DFT results

compound & symmetry & case & theory & remark & result \\
\hline
AlAs & F-43m & Si on Al's site at the antiphase boundary on (110), after sliding sideways from the ideal structure, charge +1 & r²SCAN & not checked against measurements; the reference site may not be converged & ΔE$_{seg}$ (site adjacent to the fault plane, nearest position, negative = segregation favored) -0.726 eV \\
aqueous cleavage of the Si-N bond of Si(NH2)2F-NHSiH3 (a cluster model of silicon nitride) by water (helped by acetic acid) & - & 3 extra explicit H2O, [etchant] = 1 M, associative pathway & ωB97M-V/SMD//B3LYP-D4 & this method missed its lab check; probably overstates the barrier, as another protonated group would leave first; ωB97M-V's Si-N barriers are far below those from measured etch rates & Δ‡G at 25 °C (greatest increase from the reactants or any preceding local minimum, counting those off the path) 34.1 kJ/mol; log₁₀(k$_{TST}$/s⁻¹) per bond (25 °C, [etchant] = 1 M) 6.8 \\
a-In-Zn-O (cation ratio In:Zn = 1:1) & - & O atom (neighbours Zn at 1.93 Å (which has 4 O), Zn at 1.97 Å (3 O), In at 2.18 Å (5 O), In at 2.34 Å (5 O); 2.77 Å from the defect) at an O vacancy (charge 0; the missing O was bonded to 2 In and 1 Zn; nearest metals Zn at 1.7 Å, In at 1.7 Å, In at 2.1 Å, In at 3.2 Å and In at 3.4 Å) & r²SCAN & not checked against measurements; a learned potential made the glass; with the core hole its sign may differ & initial-state O 1s core-level shift (CLS) from the mean O binding energy in the defect-free film 0.37 eV; initial-state contribution to the O 1s binding energy shift, referenced to the same atom with no defect present 0.52 eV \\
Ge(001)-(2×1):H surface, apart from the reacting sites & - & reaction SiH3* + H* → SiH2* + H2(g) (elimination from an adsorbed fragment; the group's H leaves with the other site's H) at the two atoms of one dimer (Ge-SiH3 and Ge-H), in-plane supercell area 2.56 nm² & rev-vdW-DF2//r²SCAN+rVV10 & not checked against measurements; the path's product lies well above the lowest & reaction energy with products still adsorbed 2.12 eV \\
copper (Cu) & #225 & freestanding 3.1 nm thick membrane with (111) surface orientation, made, 15-atomic-layer film with current flowing along [10-1] at 300 K & PBEsol on rescaled r²SCAN geometries & not checked against measurements & width-normalized ballistic conductance 46.8 G₀/nm; G$_{ballistic}$/A 1.18 ×10¹⁵ S/m²; ballistic conductance per area normalized to the bulk value 0.994; conductivity normalised by its bulk value at the same constant τ 0.935 \\
gaseous Si(OH)3(OMe) & - & name: trihydroxy(methoxy)silane & ωB97M-V without VV10//ωB97X-D3(BJ) & not checked against measurements & mean static electronic polarizability volume α′ 7.66 Å³ \\
HfF4(100) & - & reaction Hf* + 4 F* + 3 HCOOH(g) → Hf vacancy + HfF(HCOO)3(g) + 3 HF(g) at a top Hf atom (originally bonded to 6 F), 1.52 nm² cell & r²SCAN+rVV10 & this method missed its lab check on which materials etch & net reaction energy per atom removed 4.02 eV \\
a-SiO$_{2}$ (4.1 OH/nm²) & - & reaction O-H* + Hf(NO3)4 → O-Hf(NO3)3* + HNO3 at a full inhibitor layer of bis(dimethylamino)dimethylsilane (bound by SiMe2(NMe2)2 + H* → SiC4H12N* + C2H7N; 2.1 per nm²), 1.45 nm² supercell, gas pressure 10 Pa & transition-state theory on rev-vdW-DF2//r²SCAN+rVV10 & not checked against measurements; from a constrained structure, not a true saddle; one patch of a glass that a learned potential made; the slab has a lower form; with estimated vibrations & Arrhenius activation energy for reaction from the adsorbed state (250 °C) 0.99 eV; log10 of the surface reaction rate constant relative to the adsorbed state, k in s⁻¹, T = 250 °C 1.9; log10 γ (γ = reaction probability per collision) at 250 °C -12.5 \\